* V_O defect in the interface region of a-Al2O3 on a-SiO2, depth in a-Al2O3 = 2.6 Å, relative to interface 1: DFT-HSE06 (remark: one site in one model; shallow levels aren't counted; includes a wider rearrangement of the stack; a lower structure may be missing) equilibrium trap charge state with E_F at E_v of a-Al2O3 2 e, stable defect charge for the Fermi level at the bottom of the conduction band of amorphous Al2O3 -2 e